Calculated properties

| compound | space group | method | S-wave velocity of the polycrystalline material [km s⁻¹] | θ_D^el [K] |
|---|---|---|---|---|
| Ti4AlAg3 | I4/mmm | PET-OMAD-S (machine-learned potential) | 2.246 | 298.4 |
| Mg4CdZnO6 | P-3m1 | PBEsol | 4.167 | 640.2 |
| monoclinic BaNa2HfSe3S | Cm, #8 | r2SCAN | 1.532 | 168.0 |
| rhombohedral MgZn3Ge2O8 | R-3m, #166 | rigid-ion Morse (force field) | 3.938 | 604.4 |
| triclinic Lu4Se5S | P-1, #2 | r2SCAN | 2.230 | 247.3 |
| monoclinic SrSn5Te6 | C2/m, #12 | PBEsol | 2.015 | 209.8 |
| monoclinic Mg2SnS3O | Cm, #8 | PBEsol | 2.163 | 260.9 |
| tetragonal MgZnSn2As4 | I-4, #82 | PBEsol | 2.287 | 255.9 |
| orthorhombic V8NiPd | Cmmm, #65 | PBEsol | 2.154 | 310.4 |
| CaAuSi | Pmma | PBEsol | 1.931 | 232.1 |
| monoclinic Pb3CdS4 | C2/m, #12 | PBEsol | 1.881 | 216.9 |
| orthorhombic Mg2Hg2Te3Se | Fmm2, #42 | PET-MAD-S 1.6 (machine-learned potential) | 1.526 | 159.4 |
| Ga2SSe2 | Cc | PBEsol | 2.198 | 252.5 |
| Li3H3I2ClBr3 | Cm | PBEsol | 1.246 | 143.0 |
| YCuS2 | P2/m | PBEsol | 2.853 | 351.1 |
| tetragonal HfZr2NiRu2 | I4mm, #107 | PBEsol | 2.460 | 323.4 |
| triclinic Gd5ScTeO12 | P1, #1 | MACE-MPA-0 (machine-learned potential) | 2.886 | 397.7 |